First-principles data

r2SCAN+rVV10 run on clean (110) surface of tungsten, reaction Mo(C6H6)2 → C12H11Mo* + H* (by C-H scission) at a full inhibitor layer of acetylacetone (enol) (bound by Hacac → C5H7O2* + ½ H2; 2.7 per nm²), less one molecule per cell,, 1.48 nm² cell (remark: a spectator ligand has slipped on or left its metal; other bonds change too) finished: Bader charge of the reacting W atom at the transition state = 0.34 e, Bader charge of the reacting C atom at the transition state = -0.34 e, Bader charge of the reacting H atom at the transition state = -0.12 e